| Formula | Space group | Functional | Shear modulus [GPa] | Young's modulus [GPa] |
|---|---|---|---|---|
| Gd2GeO5 | P21/c | DFT-r2SCAN | 48 | 126 |